We ran RPA@r2SCAN on Ni2B [I4/mcm, #140] and found that its E_form is -0.22 eV per atom. Measurements on it find a formation enthalpy of -63.8 kJ/mol (tetragonal, 298 K). When AgAu6In [P-6m2] is calculated with DFT (PBEsol), the E_form is -0.10 eV per atom. We ran DFT-LDA on zeta-Nb4C3 and found that its E_form is -0.63 eV per atom. We ran TPSS on anti-CdI2-type Ti2O (remark: doubtful: it includes the strain energy of another functional's geometry) and found that its E_form is -1.88 eV per atom. When La2Pt2CuAuZn4 [P2_1/m, #11] (SL with (m, n) = (2, 2)) is calculated with PET-OMAD-S (machine-learned potential) (remark: doubtful: it relaxed to a cell whose proportions differ from the given one's by over 8%), the E_form is -0.58 eV per atom. We ran vdW-DF-cx on V2RuPt [Pmmm, #47] (SL with (m, n) = (4, 4)) (remark: doubtful: it includes the strain energy of another functional's geometry) and found that its E_form is -0.33 eV per atom. We ran DFT (PBEsol) on In4AlBP2Bi4 [C222, #21] (SL with (m, n) = (1, 1)) and found that its E_form is 0.17 eV per atom. We ran DFT (PBEsol) on Ag2Cd2InGa [Pm] and found that its E_form is 0.00 eV per atom. We ran WC on Sr2Pt4SnGeSi2 [P2_1/m, #11] (SL with (m, n) = (2, 2)) (remark: doubtful: it includes the strain energy of another functional's geometry) and found that its E_form is -0.89 eV per atom. We ran r2SCAN meta-GGA on Sr2AlInSn3 [Cm, #8] (SL with (m, n) = (1, 1)) and found that its E_form is -0.43 eV per atom. When ZrPt2Ga [P6_3/mmc, #194] is calculated with RPA@r2SCAN (remark: doubtful: it includes the strain energy of another functional's geometry), the E_form is -1.03 eV per atom. When Sc3Zr [P2_1/m, #11] is calculated with r2SCAN meta-GGA, the E_form is -0.01 eV per atom.